Calculated properties

SnCdGd (space group P63/mmc, No. 194) by r²SCAN, with independent particles => film's extinction coefficient k at 365 nm 2.70, film's refractive index n at 365 nm 2.68
Hf2Zr3Ge4 (space group P21/c) by r²SCAN, with independent particles => film's extinction coefficient k at 365 nm 2.29, film's refractive index n at 365 nm 3.00
NbTe5 (space group Cmcm, No. 63) by r²SCAN, with independent particles => film's extinction coefficient k at 365 nm 2.38, film's refractive index n at 365 nm 2.58
Al3MnTa2 (space group R-3m, No. 166) by r²SCAN, with independent particles => film's extinction coefficient k at 365 nm 2.61, film's refractive index n at 365 nm 2.62